formula, symmetry, theory, result
sodium radium antimonide (Na2RaSb2), "I4/mmm, No. 139", r2SCAN+rVV10, density ρ 5.12 g/cm³; formation energy with respect to competing phases 11 meV per atom; E_coh per atom 2.68 eV atom⁻¹
copper palladium sulfide (CuPdS4), "P2/m, No. 10", r2SCAN+rVV10, density ρ 4.89 g/cm³; formation energy with respect to competing phases 27 meV per atom; E_coh per atom 3.73 eV atom⁻¹; density of states at the Fermi level 0.40 per eV per atom
YRh2, Fd-3m, r2SCAN, density ρ 9.28 g/cm³; formation energy with respect to competing phases -84 meV per atom; E_coh per atom 5.77 eV atom⁻¹; density of states at the Fermi level 0.48 per eV per atom
Cr2O3F, "Cmcm, No. 63", r2SCAN+U, density ρ 4.73 g/cm³; formation energy with respect to competing phases 29 meV per atom; density of states at the Fermi level 0.29 per eV per atom
lanthanum beryllium hydride (LaBe2H7), "R-3m, No. 166", r2SCAN, density ρ 2.50 g/cm³; E_coh per atom 3.06 eV atom⁻¹
SrCa3N, R3m, r2SCAN, density ρ 2.30 g/cm³; formation energy with respect to competing phases 88 meV per atom; E_coh per atom 3.02 eV atom⁻¹; density of states at the Fermi level 0.60 per eV per atom
Ti9Mo3Si4B2, "P-62m, No. 189", r2SCAN, density ρ 5.48 g/cm³; formation energy with respect to competing phases 62 meV per atom; E_coh per atom 5.64 eV atom⁻¹; density of states at the Fermi level 0.78 per eV per atom
TaBe4C3, P63/mmc, r2SCAN, density ρ 6.68 g/cm³; E_coh per atom 6.09 eV atom⁻¹; density of states at the Fermi level 0.208 per eV per atom
Ba6Cr5SiO16, "R3, No. 146", r2SCAN, density ρ 5.62 g/cm³; formation energy with respect to competing phases 25 meV per atom; E_coh per atom 5.65 eV atom⁻¹
lutetium copper scandium sulfide (LuCu2ScS4), "Pm, No. 6", r2SCAN, density ρ 5.27 g/cm³; formation energy with respect to competing phases 3 meV per atom; E_coh per atom 5.02 eV atom⁻¹
Sc(OH)2Br, C2/c, r2SCAN+rVV10, density ρ 3.00 g/cm³; E_coh per atom 4.73 eV atom⁻¹
Gd3Ag2AuAl3, P-62m, r2SCAN, density ρ 8.29 g/cm³; formation energy with respect to competing phases 22 meV per atom; E_coh per atom 4.09 eV atom⁻¹; density of states at the Fermi level 0.49 per eV per atom